Calculated properties

- Tl4BaSe7 [No. 127]: HSE06 theoretical lowest direct bandgap 1.20 eV, theoretical fundamental gap including spin–orbit effects 1.11 eV
- YTa2O5N [No. 33]: HSEsol theoretical lowest direct bandgap 4.57 eV, crystal density 8.42 g/cm3, energy above the convex hull of competing phases 51 meV/atom